r²SCAN+rVV10 on rev-vdW-DF2 geometries run on bare Cu(100), ordered monolayer of the phosphonic acid C11H25O3P (R-PO(OH)2 → RPO3H* + ½ H2, R = undecyl), 4.51 molecules per nm², 2 per cell (remark: this kind of calculation missed its lab check; such changes were mostly too negative) finished: coating-induced work function change = -0.87 eV
optB88-vdW on rev-vdW-DF2 geometries run on pristine Mo(110), ordered monolayer of the carboxylic acid C3H6O2 (R-COOH → RCOO* + ½ H2, R = ethyl), molecules packed at 4.09 per nm², 2 to a cell (remark: this kind of calculation missed its lab check; such changes were mostly too negative; noisy by about 0.05 eV; a carboxylate has bent over, and binds through its carbon too) finished: coating-induced work function change = -0.83 eV